First-principles data

| compound | symmetry | case | method | remark | result | lab value |
|---|---|---|---|---|---|---|
| (110)-oriented VO2 surface | Cmcm, #63 | 14.0 Å film | WC | - | electronic density of states near the Fermi level (within about 0.2 eV) 0.536 states/eV per atom; spin polarization near the Fermi level 99.99 %; largest on-site spin moment 1.623 μ_B | - |
| Ca2Rh3Al | R-3m, #166 | Zn-on-Al substitution (ZnAl), 1 in 4 | PBEsol | - | ΔE_sub 0.87 eV | - |
| ZrNH | F-43m | (110) surface, 7.0 Å film | r²SCAN+SOC | doubtful: it includes the strain energy of another functional's geometry | surface energy σ 1.40 J m-2 | - |
| Ca3Y | P4/nmm, #129 | - | WC | - | electronic density of states near the Fermi level (within about 0.2 eV) 1.360 states/eV per atom | - |
| YScIn2N4 | P4mm | - | HSE06 | - | calculated largest gap near E_F 1.612 eV; calculated HOMO-LUMO gap 1.612 eV | - |
| (010)-oriented MnFe5Co2 surface | Cmm2, #35 | 9.9 Å film | PBEsol | doubtful | mean nearest-neighbour distance 2.382 Å; vertical distance between the film's topmost and bottommost nuclei 7.993 Å; minimum nearest-neighbour distance 2.271 Å | - |
| (010)-oriented Mg2Nb2O7 surface | C2/m, #12 | 4.4 Å film | optPBE-vdW | - | E_vac − E_CBM 2.97 eV | - |
| PtNiAl3 | P3m1, #156 | Pb-on-Pt substitution (PbPt) (site 2 of 3), 1 in 12 | optB88-vdW | - | electronic density of states near the Fermi level (within about 0.4 eV) 0.230 states/eV per atom | - |
| LiMnSb | P4/nmm, #129 | neutral Sb interstitial (Sb_i), 24-atom cell | optB88-vdW | doubtful | net spin magnetic moment per cell 0.413 μ_B; largest on-site spin moment 3.718 μ_B | - |
| (10-10)-oriented Mg2MnNi3 surface | P63/mmc, #194 | 12.7 Å film | PET-OMat-S (machine-learned potential) | - | surface energy σ 1.55 J m-2 | - |
| Hf5Ga2N3 | R-3m | neutral Hf vacancy (site 1 of 3), 40-atom cell | r2SCAN | - | average outward breathing displacement of the defect's nearest neighbours 0.127 Å; maximum displacement of a host atom from its unrelaxed position 0.129 Å | - |
| Co5B2Si | Fmmm, #69 | Fe-on-Co substitution (FeCo) (3-fold site), 1 in 20 | HSE06 | doubtful: the cells may be in different spin or electronic states, so their differences needn't come from the stated change | ΔE_sub -0.20 eV | - |
| CdSnAsSb | I212121, #24 | - | r2SCAN | - | mean atomic volume 31.6 Å^3/atom | - |
| ScAg2Zn | Cmcm, #63 | - | PET-OMat-S (machine-learned potential) | - | mean atomic volume 18.3 Å^3/atom | - |
| LaSc3O6 | R3, #146 | - | PBEsol | - | orientationally averaged electronic relative permittivity ε_r,∞ 4.918; directionally averaged long-wavelength refractive index 2.218; signed birefringence (n_ε − n_ω) -0.082 | - |
| 1T-PtS2 | - | - | r²SCANh | - | calculated largest gap near E_F 1.193 eV; calculated HOMO-LUMO gap 1.193 eV | band gap = 0.95 eV (layer-type structure) |